crystal, system, functional, remark, energy per atom relative to the bulk metal [eV], binding energy per atom against free atoms (positive if bound) [eV]
"supported Cu_2 cluster on (2×1) Si(100) with a non-alternating OH/H termination (one of each per dimer, OH on one side of the row only)", "lowest-energy structure found, unreacted with the surface", DFT (PBEsol), the same calculation in r2SCAN+rVV10 missed its lab check; an atom lies within the surface, 1.38, 2.70